GGA-PBEsol predicts that monoclinic Al3GaAs2PSb (Pm) ((001)-plane biaxial strain: +0.5%) has a total energy per atom referenced to zero strain of 0.541 meV/atom and an average of the two in-plane principal stresses (tension taken as positive) of 0.728 GPa.

GGA-PBEsol gives monoclinic Ni2FeSe4 (C2/m) (remark: doubtful: it relaxed to a cell whose proportions differ from the given one's by over 8%) a wavenumber of the lowest-lying optical phonon at the Brillouin zone centre (negative if imaginary) of 65.97 1/cm.

HSE gives orthorhombic Ni4TaHfSi4 (Cmmm) (remark: without LO-TO splitting) a maximum zone-center phonon frequency (no LO-TO splitting) of 537 1/cm.

GGA-PBEsol predicts that trigonal CrAu2O2 (P-3m1) ((0001)-plane biaxial strain: -0.5%) (remark: doubtful) has an electronic density of states near the Fermi level (within about 0.2 eV) of 0.513 states/eV per atom.